Calculated properties

According to r2SCAN meta-GGA, a Ga(Sb) center in Pd₂SbZr (P6₃/mmc) (1 in 8) has a substitution energy of -0.3 eV. According to HSE06 hybrid DFT, Ga₃Ir₂RhZr₃ (P6̄2m) has a DOS near EF (about ±0.2 eV) of 0.399 states/eV per atom. According to HISS, the (100) surface of AgHg2AlS4 (I-42m) (14.4 Å film) has an electron affinity of 4.9 eV. At the HSE06 hybrid DFT level, the (110) surface of Pt3Ag5 (P4/mmm) (4.0 Å film) (remark: doubtful) shows a DOS near EF (about ±0.2 eV) of 0.623 states/eV per atom.